Calculated properties

With DFT (r2SCAN), we obtain for BaSm<sub>2</sub>O<sub>4</sub> (Pnma) (for T = 600 K) a median group speed of heat-carrying modes in the direction of poorest heat conduction of 1.9 km s⁻¹ and a median lifetime of heat-carrying phonons along the direction of lowest thermal conductivity of 8.3 ps.
With r2SCAN+rVV10, we obtain for 1T-platinum diselenide (P-3m1) (for T = 600 K) a median v<sub>g</sub> (heat carriers, highest-κ direction) of 2.1 km s⁻¹ and a median relaxation time τ of the heat carriers in the direction of maximum thermal conductivity of 13 ps.
Calculations on hafnium pentatelluride (Cmcm) (for T = 600 K) with r2SCAN+rVV10 yield a median v<sub>g</sub> (heat carriers, highest-κ direction) of 1.3 km s⁻¹ and a median relaxation time τ of the heat carriers in the direction of maximum thermal conductivity of 4.6 ps.
With DFT (r2SCAN), we obtain for thallium tetrafluoroaluminate (C2/c) (for T = 300 K) a median v<sub>g</sub> (heat carriers, highest-κ direction) of 2.3 km s⁻¹ and a median relaxation time τ of the heat carriers in the direction of maximum thermal conductivity of 0.76 ps.
Calculations on CsScGeS3 (P21/m) (at 600 K) with r2SCAN+rVV10 yield a median v<sub>g</sub> (heat carriers, highest-κ direction) of 1.6 km s⁻¹ and a median relaxation time τ of the heat carriers in the direction of maximum thermal conductivity of 2.0 ps.
Calculations on BaY<sub>2</sub>Te<sub>4</sub> (Pnma) (for T = 600 K) with r2SCAN+rVV10 yield a median group speed of heat-carrying modes in the direction of poorest heat conduction of 1.2 km s⁻¹ and a median lifetime of heat-carrying phonons along the direction of lowest thermal conductivity of 7.3 ps.
Calculations on W2N (P63/mmc) (at 300 K) with DFT (r2SCAN) yield a median v<sub>g</sub> (heat carriers, highest-κ direction) of 1.7 km s⁻¹ and a median relaxation time τ of the heat carriers in the direction of maximum thermal conductivity of 49 ps.
With r2SCAN+rVV10, we obtain for SrAl<sub>2</sub>Te<sub>4</sub> (I422) (for T = 300 K) a median group speed of heat-carrying modes in the direction of poorest heat conduction of 1.2 km s⁻¹ and a median lifetime of heat-carrying phonons along the direction of lowest thermal conductivity of 11 ps.
Calculations on TeO2 (C2) (at 300 K) with DFT (r2SCAN) yield a median v<sub>g</sub> (heat carriers, highest-κ direction) of 1.7 km s⁻¹ and a median relaxation time τ of the heat carriers in the direction of maximum thermal conductivity of 1.1 ps.
Calculations on Ag<sub>2</sub>CuPtO<sub>4</sub> (P2/m) (for T = 300 K) with DFT (r2SCAN) yield a median group speed of heat-carrying modes in the direction of poorest heat conduction of 1.3 km s⁻¹ and a median lifetime of heat-carrying phonons along the direction of lowest thermal conductivity of 2.4 ps.
With DFT (r2SCAN), we obtain for MgRuO4 (P2/c) (at 600 K) a median group speed of heat-carrying modes in the direction of poorest heat conduction of 2.3 km s⁻¹ and a median lifetime of heat-carrying phonons along the direction of lowest thermal conductivity of 2.9 ps.
Calculations on PaOI2 (R3m) (at 600 K) with r2SCAN+rVV10 yield a median v<sub>g</sub> (heat carriers, highest-κ direction) of 1.7 km s⁻¹ and a median relaxation time τ of the heat carriers in the direction of maximum thermal conductivity of 6.1 ps.